Simulation summary

| formula | symmetry | system | functional | computed direct band gap [eV] |
|---|---|---|---|---|
| SnSi₃S₈ | C2, No. 5 | +3.6% [010]/[001] shear strain | HSE06 | 3.342 |